- Cu (copper) (space group Fm-3m), randomly distributed Ar_Cu substitutional defects, 2.9 per 100 lattice sites, atoms at rest, averaged over directions: PBEsol + Kubo-Greenwood (remark: the lattice partly rebuilt itself on relaxing; a cell changed shape, which a film might not allow) residual resistivity ρ0 14.5 micro-ohm cm, residual resistivity per unit defect concentration 5.0 μΩ cm per % of sites
- uncovered (111) face of iridium, O atom (in C3NiO3; bonded to C; O-C 1.14 Å) of the adsorbed product of the step Ni(CO)4 → Ni(CO)3* + CO*, coverage 0.98 per nm²: r2SCAN on r2SCAN+rVV10 geometries (remark: the product may have lower forms) Bader effective charge of oxygen in the ground state -1.10 e
- InAlP2 (P-4m2) doped with tin to 6.8×10²⁰ cm⁻³ (6.25% of the aluminum sites), ordered alloy, periodic array of neutral dopants, at the undoped r2SCAN lattice, no spin-orbit coupling: LAK on r2SCAN geometries (remark: not checked against measurements; other states lie between the host-like edges) calculated E_LUMO − E_HOMO of the doped cell over the sampled k-points 0.218 eV
- otherwise H-covered Si(110), band of the umbrella of CH3 bonded to Ga (2 modes per cell) at the reacting site after the step Ga(CH3)3(g) → Ga(CH3)2* + CH3* (at two bonded surface atoms (bare Si and bare Si)), 1.3 nm² cell: r2SCAN+rVV10 (remark: the product may have lower forms) lowest harmonic normal-mode frequency within the band 1195 cm⁻¹, harmonic vibrational frequency of the band's highest mode 1201 cm⁻¹
- quartz (silicon(IV) oxide) (space group P3221), Ga at the Si position complexed with a K interstitial defect, charge 0, atom: K with 8 O at 2.38 to 3.09 Å, 1 Ga at 2.98 Å and 1 Si at 2.98 Å, part of the defect: r2SCAN ΔSCF (remark: such values missed their lab check, which had only other elements) K 2p BE shift referenced to the K_i defect with charge +1 -1.08 eV, initial-state contribution to the K 2p core-level shift relative to interstitial K in charge state +1 -1.06 eV, final-state contribution to the K 2p core-level shift relative to interstitial K in charge state +1 -0.02 eV
- bixbyite yttrium sesquioxide, H interstitial defect complexed with a H interstitial defect, charge -1, spin 1/2, about C3 symmetry, nucleus: H with 6 O at 2.40 to 2.54 Å and 4 Y at 2.45 to 2.49 Å, part of the defect and with the most spin: r2SCAN on HSE06 geometries (remark: this charge is never the stable one) isotropic ¹H HFCC a_iso 1111 MHz, electron–nuclear dipolar coupling A_dip of ¹H (A∥ = A_iso + 2A_dip) 0.92 MHz, spin density integrated over the atom's Voronoi cell 0.588 electrons
- HfC (hafnium(IV) carbide) (space group Fm-3m), vacancy-mediated Pt diffusion, on Hf's site, paired with a vacancy of Hf, rich limits set by the pure elements or spontaneous vacancies, ignoring other compounds: r²SCAN (remark: this method missed its lab check; an upper bound; diffusion in real samples may be far faster) activation energy for diffusion including vacancy formation in the hafnium-rich limit 12.21 eV, activation energy for diffusion including vacancy formation in the carbon-rich limit 10.77 eV
- HOAc on a clean TaC(100) surface, coverage 0.78 per nm², intact: r2SCAN+rVV10 substrate deformation energy E_def,sub 0.85 eV, ΔE_def of the adsorbate 3.16 eV, interaction energy between the deformed adsorbate and the deformed surface -5.37 eV, nonlocal dispersion contribution to the adsorption energy -0.38 eV
- ordered Hf0.5Zr0.5O2 (space group P21), Be at the Zr position, an ordered alloy: r2SCAN with HSE06 band edges + a polaron self-interaction correction (remark: a charge may not be stable; the host's gap may be too narrow; the carriers probably lie mostly on the host's atoms) acceptor level (0/−) above Ev 1.17 eV, acceptor level (0/−) below Ec 4.53 eV, double acceptor level (−/2−) above Ev 1.19 eV, double acceptor level (−/2−) below Ec 4.52 eV
- stibnite Sb2S3 (space group Pnma), Ag on Sb's site, on the 4c site with 6 S neighbours at a mean 2.84 Å: r2SCAN+rVV10 Bader charge on Ag for defect charge state q = +2 0.57 e, Bader charge on Ag for defect charge state q = 0 0.47 e, Bader charge on Ag for defect charge state q = -1 0.52 e, Bader charge on Ag for defect charge state q = -2 0.44 e, Bader charge on Ag for defect charge state q = -4 0.38 e
- bilayer GaSe-structure In2SSe in AbbA BaaB stacking with S faces meeting at the interface (Se-In-In-S below, S-In-In-Se above), sites lettered from the bottom, anions in capitals: rev-vdW-DF2 with spin-orbit coupling (remark: not checked against measurements) top of the valence band at 0.17 of the distance from Γ to M referred to the vacuum level above -5.963 eV, wavefunction weight on layer 1 from the bottom at the valence band edge Ev 50 %, wavefunction weight on layer 2 from the bottom at the valence band edge Ev 50 %, conduction band minimum at Γ relative to the top vacuum level -4.813 eV, CBM weight on layer 1 from the bottom 50 %, CBM weight on layer 2 from the bottom 50 %
- hydrogen-terminated Si0.5Ge0.5 (100)-(2×1) with singly capped dimer atoms, modified by adding 3.3 × 10¹⁴ cm⁻² of HF, recoil ejection of GeHSiF3 from the surface, kick along the outward normal to the group GeHSiF3 as a whole, which has 2 Ge-Ge bonds to the surface and whose Ge lies 3.13 Å below the highest atom, 1.22 nm² cell at 0 K, one trajectory after a recoil of 6.279 eV: r2SCAN molecular dynamics Ek of GeHSiF3 normal to the surface (t = 316.3 fs) 0.23 eV
- nitrogen interstitial close to the amorphous HfO2/amorphous InGaZn4O7 interface, 0.6 Å into the amorphous HfO2 from interface 2, bonded to 3 O at charge +5, bonded to 1 Hf + 1 In + 1 O + 1 Zn at charge -1: r²SCAN (remark: one site in one model; one charge is only metastable; includes a wider rearrangement of the stack; the defect moves or rebonds away from this site; not converged with the cell's size; its depth differs with its charge; the same calculation in HSE06 missed its lab check) Fermi level above the amorphous InGaZn4O7 VBM at which charge states +2 and -1 have equal formation energy 1.50 eV
- F adatom on W(211): PBEsol (remark: not checked against measurements) energy change on adsorbing an isolated atom on the surface (negative if bound) -6.120 eV
- amorphous indium gallium zinc oxide with an atomic ratio of In:Ga:Zn = 1:1:4, O atom (bonded to 1 In and 3 Zn; 3.52 Å from the defect) at an O vacancy holding two H (charge +2; as one H on metal and a hydroxyl; the missing O was bonded to 2 In and 2 Zn; nearest metals In at 1.9 Å, Zn at 2.1 Å, Zn at 2.2 Å, Ga at 3.1 Å and In at 3.2 Å): r²SCAN (remark: not checked against measurements; a learned potential made the glass; without the cell's charged background, about 0.2 eV higher per unit of positive charge; with the core hole its sign may differ) initial-state O 1s core-level binding energy shift relative to the O average in the defect-free film -0.03 eV, change in the atom's initial-state O 1s binding energy on introducing the defect 0.29 eV
- NiSi (nickel monosilicide) (space group Pnma), substitutional O (O_Si) in the off-centre configuration: r²SCAN relaxation volume V_rel calculated with a supercell of 192 lattice sites 2.0 Å³, shortest defect–Si distance 1.73 angstrom, off-center displacement of the O defect atom 1.44 angstrom, Q_Bader(O), defect atom -1.40 e
- additional Br atom in a-WN, in one cell, at the most stable site, with nearby atoms W 2.55, W 2.73, N 2.79, N 2.81, W 2.84, N 2.88 Å away: r²SCAN (remark: a most stable site has a host atom moved to another place, and a lower one may have been missed; a learned potential made the glass) Br vibrational frequency (frozen host, lowest of three modes) 144 cm⁻¹, vibrational wavenumber of Br in the frozen host (intermediate of three modes) 156 cm⁻¹, bromine vibrational wavenumber in the fixed host (highest of three modes) 215 cm⁻¹
- amorphous indium gallium zinc oxide with an atomic ratio of In:Ga:Zn = 2:1:3, O atom (bonded to 1 In and 3 Zn; 2.74 Å from the defect) at an O vacancy holding two H (charge 0; as two H on metals; the missing O was bonded to 3 In and 1 Zn; nearest metals In at 2.0 Å, In at 2.1 Å, Zn at 2.5 Å, In at 2.6 Å and Zn at 3.2 Å): r²SCAN (remark: such values missed their lab check; a learned potential made the glass) ¹⁷O quadrupolar coupling constant C_Q -1.11 MHz, EFG asymmetry parameter η 0.42
- indium interstitial close to the amorphous Al2O3/amorphous InGaZn4O7 interface, 0.7 Å into the amorphous InGaZn4O7 from interface 2, bonded to 5 O at charge +3, bonded to 5 O at charge +1: HSE06 (remark: one site in one model; one charge is only metastable; the glass itself may hold the carrier; includes a wider rearrangement of the stack; the defect moves or rebonds away from this site; not converged with the cell's size; this method missed its lab check; includes rebonding) optical (vertical) transition level ε_opt(+2→+3) with respect to the valence band maximum of amorphous InGaZn4O7 1.28 eV, structural relaxation energy after vertical charging, q = +2 to q = +3 1.78 eV, configuration coordinate displacement ΔQ for the +3/+2 transition 7.9 amu^½ Å
- Si2N2O (space group Cmc21), Hf migration by the interstitial mechanism, path: the lowest for long-range travel along one line, charge +2: PBEsol (remark: not checked against measurements) activation barrier for hopping 1.23 eV, volume of migration, defined as +∂Em/∂p 4.4 Å³
- ordered Mg0.5Zn0.5Se (space group P-4m2), Pt interstitial defect, an ordered alloy: DD-RSH-CAM (remark: a lower state may be missing; spin-orbit coupling matters here, and is left out; less sure for a partly filled d or f shell; a charge may not be stable; this method missed its lab check) double donor level (2+/+) above Ev 0.92 eV, double donor level (2+/+) below Ec 2.83 eV, donor level (+/0) above Ev 1.12 eV, donor level (+/0) below Ec 2.63 eV
- W5Si3 (pentatungsten trisilicide) (space group I4/mcm), W5Si3-type structure, in shear on (110) along [1-11], other stresses relaxed: PBEsol (remark: not checked against measurements; the crystal gives way abruptly) γ_eng at τ_peak 21.9 %
- the gas-phase ion-pair formation e⁻ + Ru(CO)3(OH2) → Ru(CO)2(OH2)⁻ + CO⁺ + e⁻: CCSD(T)//ωB97X-D3(BJ) (remark: not checked against measurements; some of this molecule's thresholds have a large triples correction) thermochemical threshold at 0 K 14.62 eV
- TS(Ru(C6H6) + CH4 → RuH(C6H6)(CH3), gas-phase oxidative addition), singlet path, step 2 of 2: ωB97X-D3(BJ) (remark: spin-contaminated) C–H separation for the bond that undergoes scission in the reaction 1.32 angstrom, C–H Mayer BO (bond cleaved in the reaction) 0.54, Ru-C internuclear distance for the bond formed in going from reactants to products 2.23 angstrom, Mayer bond order for the ruthenium–carbon bond established in the course of the reaction 0.50, Ru-H internuclear distance for the bond formed in going from reactants to products 1.66 angstrom, Mayer bond order for the ruthenium–hydrogen bond established in the course of the reaction 0.47
- uncovered (110) face of molybdenum, band of the in-plane vibration of H bonded to three Mo (mixed with the up-and-down vibration of H bonded to three Mo; the 2nd highest in wavenumber of 3 such; one mode per cell) at the reacting site after the step SiH3* → SiH2* + H* (earlier: SiH4 dissociates at its bond to H), 1.1 nm² cell: PBEsol (remark: such values missed their lab check in r2SCAN+rVV10; the product may have lower forms) band position (harmonic approximation) 845 cm⁻¹
- aqueous [Zr(C10H14N2O8)(H2O)2]²⁺ ion, dodecahedral, singlet, ligand bound by 2 amine N and 4 carboxyl O, protonated at carboxyl O ×2; ligand, in any protonation state: ethylenediaminetetraacetate: ωB97M-V/SMD//B3LYP-D4 with 12 explicit outer waters (remark: a species often fell apart among outer waters) combined IAO charge of all outer-sphere H2O molecules 0.63 e
- clean (111) surface of Cu2O, reaction Cu* + BBr3(g) → [1 B in Cu's place, with 2 Br adsorbed]* + CuBr(g) at a top Cu atom (originally bonded to 1 O), 1.24 nm² cell: RPBE//r2SCAN+rVV10 (remark: not checked against measurements; another spin state is close in energy; its electronic state is in doubt) ΔE_rxn of the conversion -2.16 eV
- V_P near the interface of pseudomorphic In0.5Ga0.5P on GaAs(001), 3.5 Å into the In0.5Ga0.5P from interface 1, at a site bonded to 2 Ga + 2 In: HISS (remark: one site in one model; shallow levels aren't counted; includes a wider rearrangement of the stack) equilibrium trap charge state with the Fermi level at Ev of GaAs 1 e, stable charge q at the GaAs conduction-band edge Fermi level position -3 e
- amorphous-phase CaMgSi2O6, reaction Mg-O + NH3 → Mg-NH2 + H-O of one molecule with one Mg-O bond, at one 1.97 Å bond picked for a low product, with the attacked Mg bonded to 4 O, and the leaving O to 1 Si and 2 Mg at angles of 112° and 125° to the bond: transition-state theory on r2SCAN+rVV10 (remark: not checked against measurements; a learned potential made the glass; other bonds change too; may be several orders of magnitude too high; the search is unsure in glasses with a metal; the attacked bond doesn't fully break; no tunnelling or back reaction) log10(r/s⁻¹) for the per-bond rate r at 25 °C and an equilibrium gas pressure of 1 bar -13.1
- In2O3 with an amorphous structure, O atom (of a hydroxyl; neighbours In at 2.21 Å (which has 5 O), In at 2.30 Å (5 O), In at 2.37 Å (6 O); H at 0.988 Å; 0.99 Å from the defect) at interstitial H (charge -1; as a hydroxyl; nearest metals In at 2.3 Å, In at 2.6 Å, In at 2.7 Å, In at 2.9 Å and In at 3.0 Å): LAK ΔSCF on r2SCAN geometries (remark: a learned potential made the glass; metals trap two of the electrons, and in HSE06 such forms are almost never as stable as charge +1; includes a lasting rearrangement of the glass; without the cell's charged background, about 0.2 eV higher per unit of positive charge) oxygen 1s core-level binding energy minus its mean value in the film without defects 1.42 eV
- amorphous indium gallium zinc oxide with an atomic ratio of In:Ga:Zn = 3:2:1, O atom (bonded to 4 In; 3.73 Å from the defect) at interstitial H (charge +1; as a hydroxyl; nearest metals Zn at 2.3 Å, In at 2.4 Å, In at 2.6 Å, In at 2.7 Å and In at 3.5 Å): HSE06 on r2SCAN geometries (remark: such values missed their lab check; a learned potential made the glass) ¹⁷O quadrupolar coupling constant C_Q -1.69 MHz
- bare (110) surface of RuO2, ordered monolayer of the carboxylic acid C9H18O2 (R-COOH → RCOO* + H*, R = octyl, H* on a surface anion): r2SCAN+rVV10 on rev-vdW-DF2 geometries (remark: not checked against measurements; r2SCAN+rVV10's magnetism here may be an artefact; a small difference, which magnifies errors; at one density or more, not every molecule is bonded to the surface; at one density or more, protons moved, so the layer isn't quite the equation's product; at one density or more, without spin, though the layer may be magnetic) differential reaction energy per molecule from 3.40 to 5.10 molecules/nm² (negative = favorable) -1.4 eV